DFT results

We ran RPBE//rev-vdW-DF2 on Si2Cl6 on Si-terminated CoSi2(111) with 1.3 iPr-amd nm⁻² preadsorbed (1.49 nm² cell, iPr-amd: N,N'-diisopropylacetamidinate) (remark: the same calculation in rev-vdW-DF2 missed its lab check on clean surfaces; the clean surface's cell may differ in width) and found that its ΔΔE_ads vs. clean surface (positive = weaker binding) is -0.03 eV.
We ran optB88-vdW//rev-vdW-DF2 on CH2 adsorbed on Rh(111) precovered with 1.9 acac per nm² (1.57 nm² cell, acac: acetylacetonate) (remark: the same calculation in rev-vdW-DF2 missed its lab check on clean surfaces; the clean surface's cell may differ in width) and found that its ΔΔE_ads vs. clean surface (positive = weaker binding) is 0.11 eV.
When adsorbed SiH3Cl on the silicon-terminated (111) surface of C54-phase TiSi2 already bearing 8.8 bromine adatoms per square nanometer (1.36 nm² cell) is calculated with RPBE//rev-vdW-DF2 (remark: the same calculation in rev-vdW-DF2 missed its lab check on clean surfaces; the surface itself rearranges; the layer rearranges into a lower form than its reference; a pose with a barely broken bond is lower; an adsorbed state may be short-lived; the search may have missed a lower arrangement of the layer; may include a further rebuilding of the surface; the layer is metastable), the ΔΔE_ads vs. clean surface (positive = weaker binding) is 0.02 eV.
When the AlCl3 adsorbate on the Al3Sc(111) slab with mixed Al–Sc termination and a pre-existing adlayer of 4.3 N(CH3)2 units per nm² (1.16 nm² cell) is calculated with RPBE//rev-vdW-DF2 (remark: the same calculation in rev-vdW-DF2 missed its lab check on clean surfaces; the layer rearranges into a higher form than its reference, and a lower one may exist; it binds differently on the clean surface), the ΔΔE_ads vs. clean surface (positive = weaker binding) is 1.15 eV.